| Formula | System | Method | Remark | Result |
|---|---|---|---|---|
| amorphous In-Ga-Zn-O (In:Ga:Zn = 3:2:1) | O atom (bonded to 4 In at 2.13 to 2.29 Å), defect-free, quenched sample 2 | r²SCAN with semicore states | such values missed their lab check; a learned potential made the glass | C_Q (e²qQ/h) of ¹⁷O 2.93 MHz |
| amorphous In-Ga-Zn-O (In:Ga:Zn = 4:2:3) | O atom (bonded to 3 In; 2.88 Å from the defect) at an O vacancy holding one H (charge +1; as H on metal; the missing O was bonded to 3 In; nearest metals In at 2.0 Å, In at 2.2 Å, In at 2.2 Å, Ga at 3.0 Å and Zn at 3.1 Å) | HSE06 on r²SCAN geometries | such values missed their lab check; a learned potential made the glass | C_Q (e²qQ/h) of ¹⁷O 5.79 MHz |
| reaction Ti(N(CH3)2)3Cp(NH)* → Ti(N(CH3)2)2Cp(NH)* + N(CH3)2* on N/Ti-terminated TiN(100) | - | harmonic transition-state theory on r²SCAN+rVV10//rev-vdW-DF2 | the same calculation in rev-vdW-DF2 missed its lab check on barriers | log10 of the forward rate constant in s⁻¹ at 200 °C 12.5; log10 of the forward rate constant in s⁻¹ at 300 °C 12.5; log10 of the forward rate constant in s⁻¹ at 400 °C 12.6; base-10 logarithm of the per-site reverse rate constant in s⁻¹ at 300 °C and unit coverages -2.0 |
| the reaction MoCl2* → MoCl* + Cl* on Mo(110) precovered with 5.3 C per nm² | 1.12 nm² cell | optB88-vdW//rev-vdW-DF2 | the same calculation in rev-vdW-DF2 missed its lab check on clean surfaces' barriers; the surface itself rearranges; the layer rearranges into a higher form than its reference, and a lower one may exist; the layer has a lower arrangement that the search missed | reverse activation energy relative to the separately adsorbed products 1.18 eV |
| the gas-phase dissociative electron attachment e⁻ + TaO → Ta⁻ + O | - | CCSD(T)//ωB97X-D3(BJ) | not checked against measurements; some of this molecule's thresholds have a large triples correction; includes a large, rough spin-orbit shift; an atom's spin-orbit lowering may be too small | 0 K thermochemical limit for the reaction 8.01 eV |
| gas-phase reaction Te(OtBu)2 → Te(OtBu) + OtBu | - | PBE0-D3(BJ) | not checked against measurements | bond dissociation enthalpy at 298 K 229.8 kJ/mol; entropy of reaction at 298 K and 1 bar 197 J/(mol K) |
| amorphous In-Ga-Zn-O (In:Ga:Zn = 4:1:1) | In atom (bonded to 5 O at 2.07 to 2.17 Å), defect-free, quenched sample 1 | HSE06 on r²SCAN geometries | such values missed their lab check, which had only other elements; a learned potential made the glass | C_Q(¹¹⁵In) 90 MHz |
| gas-phase reaction e + Ru(CO)₄(OH₂) → CO⁺ + Ru(CO)₃(OH₂) + 2e | - | r²SCAN-D4//ωB97X-D3(BJ) | not checked against measurements | 0 K thermochemical limit for the reaction 15.07 eV |
| hydroxylated monoclinic ZrO₂ (-111) surface with a bridging OH density of 4.5 nm⁻² | reaction Mo(C6H6)2 → Mo(C6H6)* + C6H6, 1.33 nm² cell, gas at 10 Pa | transition-state theory on r²SCAN+rVV10 | this method missed its lab check on sticking probabilities; a lower path may exist; from a constrained structure, not a true saddle; with estimated vibrations | Arrhenius activation energy for reaction from the adsorbed state (250 °C) 2.32 eV; log10 of the attempt frequency for reaction from the adsorbed state in s⁻¹ at 250 °C 12.2; log k (base 10, k in s⁻¹) for the surface reaction from the adsorbed state at 250 °C -10.1 |
| gas-phase Si-atom loss from the Si(NH₃)⁺ cation to form NH₃⁺ | - | ωB97M-V//ωB97X-D3(BJ) | not checked against measurements | dissociation energy D_0 4.75 eV |
| a-Al₂O₃/a-Si₃N₄ stack | O atom (bonded to 2 Al at 1.68 to 1.71 Å with an angle of 126°; 2.4 Å into the amorphous Al2O3 from the interface) in a stack | PBEsol ΔSCF on HSE06 geometries | atoms' shifts narrowly missed their lab check; one small model of the interface | O 1s chemical shift from the average binding energy in the bulk-like region of the amorphous Al₂O₃ -1.54 eV; initial-state contribution to the O 1s core-level shift relative to the mean line inside the amorphous Al₂O₃ -1.37 eV; final-state term of ΔEB(O 1s) relative to the mean line inside the a-Al₂O₃ -0.17 eV |
| α-cristobalite SiO2(101) with 4.9 F per nm² | etch step (*O)SiF3 + FNO(g) → *ONO + SiF4(g) (FNO breaking the last Si-O back bond; once the site has reacted with 2 HF), 1.63 nm² cell | transition-state theory on HSE06-D3(BJ)//r²SCAN+rVV10 with a ωB97M-V cluster correction | r2SCAN+rVV10 missed its lab check on barriers; a lower path may exist | log₁₀[r(1 Torr, 25 °C)/s⁻¹] for reaction from the gas phase (r per free site) -6.3; log₁₀[r(1 Torr, 250 °C)/s⁻¹] for reaction from the gas phase (r per free site) -3.5; log₁₀[r(1 Torr, 600 °C)/s⁻¹] for reaction from the gas phase (r per free site) -1.8; log10 of the elementary-step rate constant in s⁻¹ from the adsorbed state at T = 25 °C -1.8; log10 of the elementary-step rate constant in s⁻¹ from the adsorbed state at T = 250 °C 3.6; log10 of the elementary-step rate constant in s⁻¹ from the adsorbed state at T = 600 °C 6.5 |
| amorphous InGaZnO4 | Ga atom (bonded to 4 O at 1.81 to 1.93 Å), defect-free, quenched sample 3 | HSE06 on r²SCAN geometries | such values missed their lab check; a learned potential made the glass | quadrupole interaction constant C_Q of the ⁷¹Ga nucleus 31.0 MHz |
| amorphous Ta₂O₅ with 4.7 OH/nm² | reaction RuCpEt(CO)2 → Ru(C5H5)Et(CO)* + CO (RuCpEt(CO)2 = dicarbonyl(cyclopentadienyl)(ethyl)ruthenium), 1.27 nm² cell | HSE06-D3(BJ)//r²SCAN+rVV10 | r2SCAN+rVV10 missed its lab check on barriers; one patch of a glass that a learned potential made; the saddle may be that of another motion; the slab has a lower form | activation barrier from the adsorbed state 2.20 eV; ETS − E(separated reactants) 0.86 eV |
| a free-standing (010) film of 6 cation layers cut from polar orthorhombic (Pca21) HfO2 | polar axis c, 1×2 cell, bare | r²SCAN+rVV10 | not checked against measurements | surface energy γ (mean of both faces) 2.33 J/m^2; ΔE_tot w.r.t. the bulk P21/c phase 682.8 meV per cation; relative energy of the parent bulk polymorph, referenced to bulk monoclinic P21/c 44.8 meV per cation; unsigned vacuum potential jump ΔV_vac between opposite faces 0.00 eV |
| HF-mediated Si–O bond scission in the SiO₂ model cluster Si(OSiH₃)₂(OH)-OSiH₃ in water | 3 further explicit waters, etchant at 1 mol/L, associative path | PBE0-D3(BJ)/SMD//B3LYP-D4 | this method missed its lab check | overall free-energy barrier ΔG‡ (25 °C, largest climb from the reactants or any earlier minimum) 63.3 kJ/mol; log10 k (Eyring, per bond, k in s⁻¹, 25 °C, 1 M etchant) 1.7 |